First-principles data

Within HSE, the (11-20) surface plane of ordered BeHg0.5Zn0.5Te2 [#156] (film thickness 10.4 Å) is found to have a surface energy of 0.11 J/m2.
The (10-10) surface plane of VMoP2 [#164] (film thickness 5.4 Å) was studied in GGA-PBEsol, where its surface energy equals 1.92 J/m2.
Within HSE, the (10-10) surface plane of Hf2ZrC2N [#164] (film thickness 8.4 Å) (remark: doubtful: it includes the strain energy of another functional's geometry) is found to have a surface energy of 4.11 J/m2.
The (11-20) surface plane of ZrCuAl [#187] (film thickness 6.3 Å) was studied in PET-MAD-S 1.6 (machine-learned potential), where its surface energy equals 1.91 J/m2.
The (11-20) surface of CaPtAs [P-6m2] (6.3 Å film) was studied in PET-MAD-S 1.6 (machine-learned potential), where its surface energy equals 1.07 J/m2.
Within PET-MAD-S 1.6 (machine-learned potential), the (10-10) surface plane of Mg3Y3CuGe2 [#189] (film thickness 18.6 Å) is found to have a surface energy of 1.30 J/m2.
The (100) surface plane of La2AgCu [#31] (film thickness 4.7 Å) was studied in GGA-PBEsol, where its surface energy equals 0.98 J/m2.
Within HSE, the (010) surface plane of In2HfSiO7 [#8] (film thickness 13.2 Å) is found to have a surface energy of 1.04 J/m2.
The (110) surface plane of Ta2Nb5 [#139] (film thickness 9.3 Å) was studied in GGA-PBEsol, where its surface energy equals 2.38 J/m2.
Within GGA-PBEsol, the (101) surface plane of SrGaAlS4 [#125] (film thickness 9.2 Å) is found to have a surface energy of 0.73 J/m2.
The (11-20) surface plane of Na5HCl4 [#166] (film thickness 5.8 Å) was studied in PET-OMat-S+D3(BJ) (machine-learned potential), where its surface energy equals 0.49 J/m2.
The (100) surface of Pt2GeSi [Pmma] (9.8 Å film) was studied in GGA-PBEsol, where its surface energy equals 0.76 J/m2.
The (110) surface plane of BaPdCuGa2 [#129] (film thickness 4.4 Å) was studied in r²SCAN, where its surface energy equals 0.76 J/m2.
The (110) surface plane of FrGaSSe [#2] (film thickness 10.6 Å) was studied in GGA-PBEsol, where its surface energy equals 0.26 J/m2.
Within r²SCAN, the (100) surface plane of LaRuIrGa2 [#119] (film thickness 8.7 Å) (remark: doubtful: it includes the strain energy of another functional's geometry) is found to have a surface energy of 1.78 J/m2.
The (110) surface plane of CrMnAl2 [#99] (film thickness 8.2 Å) was studied in r²SCAN, where its surface energy equals 2.00 J/m2.
The (11-20) surface plane of Ca2NBr [#166] (film thickness 5.5 Å) was studied in GGA-PBEsol, where its surface energy equals 0.96 J/m2.
The (100) surface plane of AgAl [#129] (film thickness 5.7 Å) was studied in GGA-PBEsol, where its surface energy equals 1.14 J/m2.
Within DFT-LDA, the (11-20) surface plane of Pb4SnS4Te [#160] (film thickness 4.2 Å) (remark: doubtful: it includes the strain energy of another functional's geometry) is found to have a surface energy of 0.38 J/m2.
Within r²SCAN, the (10-10) surface plane of Ta3V3Rh2 [#155] (film thickness 10.0 Å) is found to have a surface energy of 3.01 J/m2.
The (101) surface plane of K2RuCl4Br2 [#139] (film thickness 11.4 Å) was studied in r2SCAN+D3(BJ)-ATM, where its surface energy equals 0.12 J/m2.
The (100) surface of BaGaAl [P4/nmm] (6.7 Å film) was studied in optB88-vdW (remark: doubtful: it includes the strain energy of another functional's geometry), where its surface energy equals 0.74 J/m2.
The (110) surface plane of Nb3Ir4Zn [#123] (film thickness 10.1 Å) was studied in GGA-PBEsol, where its surface energy equals 2.80 J/m2.
Within optB86b-vdW, the (100) surface plane of Mg3IrCu [#63] (film thickness 8.9 Å) (remark: doubtful: it includes the strain energy of another functional's geometry) is found to have a surface energy of 1.23 J/m2.
Within GGA-PBEsol, the (110) surface plane of RbAlS2 [#40] (film thickness 5.2 Å) is found to have a surface energy of 0.52 J/m2.
The (001) surface of Ni8Sn2Sb [Immm] (5.5 Å film) was studied in HSE (remark: doubtful: it includes the strain energy of another functional's geometry), where its surface energy equals 1.79 J/m2.
The (010) surface plane of TiAl5 [#12] (film thickness 12.8 Å) was studied in rev-vdW-DF2 (remark: doubtful: it includes the strain energy of another functional's geometry), where its surface energy equals 0.99 J/m2.
The (110) surface of ScZrAl [I4mm] (11.1 Å film) was studied in r2SCAN+SOC (remark: doubtful: it includes the strain energy of another functional's geometry), where its surface energy equals 1.56 J/m2.
Within DFT-LDA, the (110) surface plane of Pd3CuGa2 [#123] (film thickness 4.4 Å) (remark: doubtful: it includes the strain energy of another functional's geometry) is found to have a surface energy of 1.45 J/m2.
Within HISS, the (0001) surface plane of Ni3AuBi8 [#148] (film thickness 11.2 Å) (remark: doubtful: it includes the strain energy of another functional's geometry) is found to have a surface energy of 0.81 J/m2.
The (001) surface plane of Pd8Au3 [#12] (film thickness 9.7 Å) was studied in r²SCAN, where its surface energy equals 1.62 J/m2.
The (100) surface plane of Ag2GeS2Te [#44] (film thickness 6.2 Å) was studied in GGA-PBEsol, where its surface energy equals 0.33 J/m2.